Calculated properties

TaSSe, Br substituting for S in a sheet, 1 in 12 / DFT (LDA) / calculated occupied-unoccupied gap 0.000 eV
VNb₂HfC₄ in I4/mmm, (100) facet, 8.9 Å film / DFT (r2SCAN) (remark: doubtful) / WF 3.59 eV
Zn₂Cd₃MgO₆ in R3 / hybrid DFT (HSE06) / calculated max. energy gap near EF 1.815 eV / calculated occupied-unoccupied gap 1.815 eV
trirutile VTa₂O₆, (100) facet, 7.1 Å film / r²SCAN+rVV10 (remark: not the ground state) / conduction band minimum below the vacuum level 4.62 eV
HgSbAs in P3m1, (11-20) facet, 4.0 Å film / hybrid DFT (HSE06) / calculated min. direct gap 0.526 eV
MoCo2 in Cmcm, (001) surface, 6.1 Å film / DFT-PBEsol / WF 4.97 eV
Sr5AgO6 in C2/m, (010) surface, 15.8 Å film / HSEsol / electronic DOS in a window of about ±0.2 eV centered on the Fermi energy 0.225 states/eV per atom
Bi₃Pt₂Mg₈ in Cmmm, (110) facet, 15.3 Å film / hybrid DFT (HSE06) / calculated energy band gap 0.00 eV
B2 GaCo, Li atom occupying a Ga lattice site (LiGa), 1 in 16 / DFT (r2SCAN) / a-axis lattice constant 2.838 angstrom / avg. dopant–NN distance (8 neighbors) 2.494 angstrom / volumetric strain based on volume per atom -0.594 %
AlMo₄Nb₅ in P4/mmm, neutral interstitial C atom (Cᵢ), 40-atom cell, from the pure elements / SevenNet-l3i5 (machine-learned potential) / formation energy -0.35 eV
RhZnYGe₂ in I-4m2, (100) facet, 4.0 Å film / rMS-RPBEl / WF 3.80 eV
Ir₂Ru₂La₂AsP₃ in C2 / r²SCAN+SOC / electronic DOS in a window of about ±0.4 eV centered on the Fermi energy 0.450 states/eV per atom / ΔE_mix vs. I-4m2 LaRuIrAs₂ and I-4m2 LaRuIrP₂ -2.096 meV/atom
cobaltous oxide (CoO) in P6₃mc, (10-10) facet, 9.3 Å film / HISS (remark: not the ground state) / largest single-site spin moment (m_max) 2.826 Bohr magnetons
Ga4AlAs5 in I-4, Pb substituting for Al, 1 in 4 / PET-OMat-S+D3(BJ) (machine-learned potential) / energy of substitution 1.73 eV
Co₆HfSi₆ in P6/mmm, Fe atom occupying a Co lattice site (FeCo), 5.56% Fe / DFT (r2SCAN) (remark: doubtful: the cells may differ in a second way, such as a distortion that only some of them made, so their differences needn't come from the stated change) / electronic DOS in a window of about ±0.4 eV centered on the Fermi energy 0.472 states/eV per atom
Ga₂NiPtSr in P4/nmm / r²SCAN+SOC / electronic DOS in a window of about ±0.4 eV centered on the Fermi energy 0.499 states/eV per atom
MgCuS2 in P3m1, (11-20) surface, 5.7 Å film / DFT (r2SCAN) / WF 5.61 eV
SnAc₂At₂, two-dimensional (2D) nanosheet / DFT (r2SCAN) / a-axis lattice constant 4.867 angstrom / thickness d from the bottommost to the topmost atom 7.978 angstrom
MoCrC2 in P-3m1, Mn substituting for Cr (site 1 of 2), 1 in 8 / MACE-MPA-0 (machine-learned potential) / energy of substitution 0.44 eV
TiZrThO₆ in Cm, neutral Th vacancy defect (VTh), 36-atom cell, from the pure elements / MACE-MPA-0+D3(BJ) (machine-learned potential) / formation energy 17.44 eV
Nb2Co2SiGe in P-4m2 / DFT-PBEsol / effective mass of electrons 0.23 m₀
Ni₂SrF₆ in P-31m, (11-20) facet, 10.4 Å film / hybrid DFT (HSE06) / E_vac − E_VBM 8.29 eV
RuWHfC in P-6m2, neutral C vacancy defect (VC), 32-atom cell, from the pure elements / r²SCAN+SOC / formation energy 1.99 eV
Rb2NaCuF6 in Fm-3m, Au substituting for Cu, 1 in 4 / DFT (r2SCAN) / energy of substitution 3.01 eV
ZB indium monoarsenide, P atom occupying an In lattice site (PIn), 1 in 16 / DFT (LDA) (remark: doubtful: it includes the strain energy of another functional's geometry) / energy of substitution 2.12 eV
MoYBa₂O₆ in Fm-3m, (110) facet, 5.9 Å film / DFT-PBEsol / electronic DOS in a window of about ±0.2 eV centered on the Fermi energy 0.588 states/eV per atom
TaNbAsP in Cc, Si substituting for As (site 1 of 2), 1 in 8 / PET-MAD-S 1.6 (machine-learned potential) / energy of substitution 0.64 eV
In₃YLa₂Te₆ in C2/m, (010) facet, 6.7 Å film / PET-OMat-S (machine-learned potential) / surface formation energy 0.47 J/m²
L12 Rh₃Ti, (111) facet, 6.6 Å film / HSEsol / calculated energy band gap 0.00 eV; vs experimental value: bulk Rh3Ti (Pm-3m): band gap = 0 eV (a metal, no gap)
Ni₂Co₃Si₁₀ in I4/mmm, Zn atom occupying a Si lattice site (ZnSi) (site 1 of 3), 5% Zn / DFT (LDA) / electronic DOS in a window of about ±0.4 eV centered on the Fermi energy 0.281 states/eV per atom
ilmenite-type zinc metatitanate in R-3, vanadium atom occupying a Zn lattice site, 7.14% V / DFT-PBEsol / net μ_spin per cell 3 Bohr magnetons / largest single-site spin moment (m_max) 1.822 Bohr magnetons
Na4TiO4 in P-1, neutral O interstitial, 36-atom cell, from the pure elements / DFT-PBEsol / formation energy 0.17 eV